DFT results

Calculations on Cu$_2$Sn$_3$Sr$_2$ in Cmcm, #63 with DFT-r2SCAN yield a mean imaginary part of the interband dielectric function from 800 to 2500 nm of 16.